When Co at the Σ9 symmetric tilt GB in fcc Ir with boundary plane (221) and tilt axis [1-10] (substitutional solute on the Ir site, 4.51 atoms nm⁻²) is calculated with DFT-r2SCAN, the d_min(Co-Ir) is 2.61 Å, the minimum Co-Co internuclear distance is 2.72 Å, the Bader charge of the Co solute is 0.60 e, the normal expansion relative to the clean grain boundary is -0.06 Å and the magnetic moment of the Co solute is 2.05 μB.